Q: What does PBE0-D3(BJ)//ωB97X-D3(BJ) give for the gas-phase insertion Al(CH3CH(CH3)O)(CH3)2 + SiHCl → Al(CH3CH(CH3)O)(SiHClCH3)(CH3)?
A: The 298 K reaction enthalpy is -209.0 kJ mol⁻¹.

Task: estimate the CCSD(T)//ωB97X-D3(BJ) result for the protolytic elimination of HF from PtF5I + HI to form PtF4I2 in the gas phase (remark: the same calculation in ωB97M-V missed its lab check on transition metals' reaction enthalpies; strong spin-orbit coupling is left out).
Answer: 298 K reaction enthalpy -163.5 kJ mol⁻¹

Q: What does ωB97M-V//ωB97X-D3(BJ) give for the gas-phase protonolysis AlH(CH3)2 + HN(CH3)2 → AlH(N(CH3)2)(CH3) + CH4?
A: The 298 K reaction enthalpy is -101.1 kJ mol⁻¹, the ΔrG(100 °C, 1 bar) is -86.6 kJ mol⁻¹, the ΔrG(200 °C, 1 bar) is -83.0 kJ mol⁻¹, the ΔrG(300 °C, 1 bar) is -79.3 kJ mol⁻¹ and the ΔrG(400 °C, 1 bar) is -75.7 kJ mol⁻¹.

Q: What does PW6B95-D3(BJ)//ωB97X-D3(BJ) give for the protolytic elimination of CH4 from Sn(CH3)I3 + HI to form SnI4 in the gas phase?
A: The 298 K reaction enthalpy is -110.7 kJ mol⁻¹.

Task: estimate the PBE0-D3(BJ)//ωB97X-D3(BJ) result for the gas-phase reaction Hf(MeCp)2(CH3)2 + cyclo[OSiH2OSiH2] → Hf(OSiH2OSiH2(cyclo[C(CH3)CHCHCHCH]))(MeCp)(CH3)2 (second reactant: a molecular model of a siloxane ring of two Si; surface modeled: silica) (remark: not checked against measurements).
Answer: 298 K reaction enthalpy -58.2 kJ mol⁻¹

Task: estimate the CCSD(T)//ωB97X-D3(BJ) result for the gas-phase protolysis Ta(OH)3I2 + H2O → Ta(OH)4I + HI (remark: the same calculation in ωB97M-V missed its lab check on transition metals' reaction enthalpies).
Answer: 298 K reaction enthalpy -2.8 kJ mol⁻¹

Task: estimate the CCSD(T)//ωB97X-D3(BJ) result for the gas-phase ligand exchange TaH2(CH3O)3 + AlH3 → TaH3(CH3O)2 + AlH2(CH3O) (remark: not checked against measurements).
Answer: 298 K reaction enthalpy 4.8 kJ mol⁻¹

Q: What does CCSD(T)//ωB97X-D3(BJ) give for gas-phase ligand exchange between IrH2F4 and AlH3 to form IrH3F3 and AlH2F (remark: not checked against measurements; a species has a lower, rearranged form; strong spin-orbit coupling is left out; a species is a high-lying quartet, not what would really form)?
A: The 298 K reaction enthalpy is -121.2 kJ mol⁻¹.